DFT results

N on O's site with added H near the interface of amorphous SiO2 on amorphous InGaZnO4, 3.0 Å into the amorphous InGaZnO4 from interface 1
functional: HSE06
remark: one site in one model; shallow levels aren't counted; the passivant doesn't stay bonded at the defect; includes a wider rearrangement of the stack; a more oxidized form may be more stable
stable charge with the Fermi level at the VBM of amorphous InGaZnO4: 6 e
stable charge with the Fermi level at the CBM of amorphous InGaZnO4: 0.00 e